Simulation summary

Compound & Method & Result \\
\hline
Cu_S defect in a free-standing 2H-WS$_2$ monolayer & dielectric-dependent range-separated hybrid r2SCAN & preferred charge state when the Fermi level lies at the middle of the band gap 0.00 e; maximum stable defect charge q$_{max}$ 1 e; most negative stable charge state -1 e \\
O adatom on a freestanding 2H-WSe$_2$ monolayer & r2SCAN+rVV10 & preferred charge state when the Fermi level lies at the middle of the band gap 0.00 e \\
Os_Mo defect in a free-standing 2H-MoS$_2$ monolayer & rev-vdW-DF2 & preferred charge state when the Fermi level lies at the middle of the band gap 0.00 e \\
Hf-substitutional S in freestanding ML 1T-HfS$_2$ & HSE06 hybrid DFT & preferred charge state when the Fermi level lies at the middle of the band gap 0.00 e; maximum stable defect charge q$_{max}$ 0.00 e; most negative stable charge state -2 e \\